## RuAl [Pm-3m, #221], titanium diffusion by exchange with a vacancy, starting from an Ti_Ru–V_Ru pair, whose minimum-energy arrangement puts Ti on the Al sublattice
RPBE on r²SCAN geometries results
remark: not checked against measurements; the host rearranges differently round the pair and the lone vacancy
vacancy–solute binding energy, positive for attraction: 0.46 eV